{"formula": "gaseous ClF4⁺", "case": "singlet, cation of: chlorine tetrafluoride", "xc": "ωB97X-D3(BJ)", "shortest Cl–F bond length (central atom to ligand) [angstrom]": 1.534, "longest Cl(center)–F(ligand) distance [angstrom]": 1.592, "smallest fluorine–chlorine–fluorine angle [deg]": 88, "maximum bond angle θ(F-Cl-F) [deg]": 175}